According to HSE06, interstitial B in zinc-blende SiGe (space group F-43m) (an ordered alloy, charge 0, spin 1/2, about Cs symmetry, nucleus: Si with 1 B at 1.95 Å and 3 Ge at 2.38 to 2.45 Å, 3.31 Å from the atom with the most spin) (remark: this charge is never the stable one) has a spin density integrated over the atom's Voronoi cell of 0.021 electrons, a s contribution to the site's PAW-sphere spin magnetisation of 0.008 electrons, a p-orbital spin population in the atom's PAW sphere of 0.006 electrons and a Nd↑ − Nd↓ in the atom's PAW sphere of 0.001 electrons.
At the ωB97X-V level, the product complex for the gas-phase ligand-exchange reaction WOF4 + AlCl3 → WOClF3 + AlCl2F (singlet) shows a separation of the aluminum and fluorine atoms between which the reaction forms a bond of 1.76 angstrom and an Al-F Mayer bond order (bond formed by the reaction) of 0.74.
According to HSE06 on r2SCAN geometries, an In atom (bonded to 5 O; to 6 O without the defect; 3.53 Å from the defect) at interstitial H (charge -1; as H on metal; nearest metals In at 1.7 Å, Ga at 2.7 Å, Zn at 3.0 Å, Zn at 3.3 Å and Ga at 3.5 Å) in low-density amorphous structure of InGaZnO4 at 5.24 grams per cubic centimetre (remark: such values missed their lab check, which had only other elements; a learned potential made the glass; usually not the lowest form at this charge) has a ¹¹⁵In quadrupole coupling C_Q (eQV_zz/h) of -202 MHz.
At the rev-vdW-DF2 level, the reaction Mo(CO)5* → Mo(CO)4* + CO* on Si-terminated tetragonal MoSi2(112) (remark: this method puts whole depositions too far uphill) shows a reaction energy with each species adsorbed separately of -0.43 eV.
According to harmonic transition-state theory on RPBE//rev-vdW-DF2, the elementary step CH3C(O)CHC(CH2)O* → CH3CCHC(CH2)O* + O* on CoSi(100) (Co/Si termination, Si precoverage 15.4 nm⁻²) (1.17 nm² cell) (remark: the surface itself rearranges; an adsorbed state may be short-lived; the layer rearranges into a higher form than its reference, and a lower one may exist) has a log10 k_fwd (s⁻¹) at 200 °C of 5.7, a log10 k_fwd (s⁻¹) at 300 °C of 7.0 and a log10 k_fwd (s⁻¹) at 400 °C of 7.9.
At the ωB97M-V//r2SCAN+rVV10 level, atomic O adsorbed on bare Ge(111), with adatoms and rest atoms (2×2) (coverage 0.60 per nm²) (remark: the same calculation in r2SCAN+rVV10 missed its lab check) shows an adsorption energy E_ads (negative = exothermic) of -5.53 eV and an E_ads (vs. ½ O2) of -2.86 eV.
At the r2SCAN+rVV10 level, polar orthorhombic (Pca21) Hf0.5Zr0.5O2 with Al on 6.25% of the cation sites, Si on 3.12% of the cation sites and compensating vacancies on 1.56% of the O sites (stress-free, one quasi-random Zr15Hf14Al2SiO63 cell, uniform polarization reversal with the polar and spacer layers swapping roles) (remark: not checked against measurements; the polar phase is strongly distorted) shows a transition-state energy for polarization switching, relative to the initial polar state of 25.9 meV per formula unit, an energy of the switched state referenced to the as-built state, dopants staying on the same sites of 19.4 meV per formula unit and a half the switched polarization along c of 32.8 μC cm⁻².
At the r2SCAN+rVV10 on r2SCAN geometries level, an interstitial Ga in porous organosilicate glass (SiCOH) (methyl:Si ratio 2:3) (charge 0, mean over cells' lowest sites) (remark: not checked against measurements; the glass is a bond-switching model) shows a solution energy with respect to elemental bulk Ga of 2.45 eV and a solution energy relative to a free Ga atom of -0.58 eV.
According to r2SCAN-D4//ωB97X-D3(BJ), the gas-phase dissociation Ta(NtBu)(NH2) → Ta(NH2) + NtBu (remark: not checked against measurements) has a bond cleavage energy at 0 K of 5.76 eV.
According to r2SCAN, one impact of a neutral 75 eV Ar atom on pristine copper (111) surface (incident along the normal, aimed at a point 0.1 Å from the highest Cu atom, on a line that passes 0.10 Å from Cu at the top and 1.36 Å from Cu 2.1 Å below the top, slab at 0 K) (remark: not checked against measurements; the pseudopotentials make the closest collision's repulsion too high; a longer run might end differently; one trajectory, not a mean) has a net energy change of the relaxed slab plus any departed species at rest, relative to the pristine slab and the free projectile of 1.62 eV.
At the HISS + transition-state theory with r2SCAN prefactors level, missing oxygen atom in amorphous In-Zn oxide with an In-to-Zn atomic ratio of 5:1 (174-atom sample no. 7) (remark: a learned potential made the glass; not checked against measurements; the highest saddle's energy is only estimated; corrected for the glass's own relaxation) shows a lg(D / cm² s⁻¹) at 100 °C for q = +2 of -13.5, a lg(D / cm² s⁻¹) at 200 °C for q = +2 of -10.9, a lg(D / cm² s⁻¹) at 300 °C for q = +2 of -9.2 and a lg(D / cm² s⁻¹) at 400 °C for q = +2 of -8.0.
At the RPA@PBEsol//r2SCAN+rVV10 level, H2S on the TiN(111) surface with a full monolayer of O substituting for the next N layer (coverage 1.08 per nm², intact) (remark: not checked against measurements; an idealized termination) shows an adsorption energy E_ads (negative = exothermic) of -0.13 eV.